First-principles data

compound  space group  theory  result
cubic TiPbO3  Pm-3m, no. 221  HSE06  calculated energy band gap 2.76 eV
TiC (titanium carbide)  P-6m2, no. 187  MACE-MPA-0 (machine-learned potential)  relative energy (rocksalt phase = 0) 593.4 meV per atom
Ga5AlSb6 (gallium aluminum antimonide)  P3m1, no. 156  PBEsol  volume per atom 28.7 Å3/atom
YAl2N3  Immm  HSE06  calculated minimum direct energy gap 3.248 eV